Computed values

Task: estimate the r2SCAN+D3(BJ) result for trigonal InSbSSe2 in P3m1 (+1% strain applied along the [11-20] axis).
Answer: average lateral strain -0.319 %

Task: estimate the DFT (PBEsol) result for U4ReOsAl6 in P-3m1 (+4.5% uniaxial strain along [0001]).
Answer: average lateral strain -1.218 %

Task: estimate the DFT (r2SCAN) result for rhombohedral Ti2VNi3 in R-3m (+1% strain applied along the [1-100] axis).
Answer: average lateral strain -0.264 %

Q: What does DFT (r2SCAN) give for Hf4CoP in P4/mcc (-0.75% uniaxial strain along [001])?
A: The average lateral strain is 0.174 %.